DFT results

- SiGe (F-43m) with S on 3.12% of the Si sites (7.3×10²⁰ cm⁻³), ordered alloy, periodic array of neutral dopants, at the undoped r2SCAN lattice, site symmetry -43m, no spin-orbit coupling: r²SCAN (remark: not checked against measurements; another form is close in energy, and other methods may prefer it; its carriers are neither clearly free nor bound) energy of the conduction valley at L relative to the band edge (undoped host) 0.421 eV
- bulk GaP (F-43m) in which 3.12% of the gallium sites are occupied by zinc (impurity density 7.7×10²⁰ cm⁻³), periodic dopants in charge state q = 0, undoped lattice parameters from r2SCAN, w/o SOC: HSE06 on r²SCAN geometries (remark: not checked against measurements) energy of the conduction valley at L relative to the band edge (undoped host) 0.240 eV, change on doping in the energy of the conduction valley at L relative to the band edge -0.008 eV, energy of the conduction valley at Γ relative to the band edge (undoped host) 0.508 eV, change on doping in the energy of the conduction valley at Γ relative to the band edge 0.002 eV
- bulk GaSb (F-43m) in which 3.12% of the antimony sites are occupied by oxygen (impurity density 5.5×10²⁰ cm⁻³), neutral-dopant supercell, cell held at the pristine r2SCAN+rVV10 lattice, point symmetry 3m at the site, spin-orbit coupling omitted: r²SCAN (remark: not checked against measurements; another form is close in energy, and other methods may prefer it; its carriers are neither clearly free nor bound) energy of the conduction valley at L relative to the band edge (undoped host) 0.194 eV, energy of the conduction valley at 0.81 of the way from Γ to X relative to the band edge (undoped host) 0.557 eV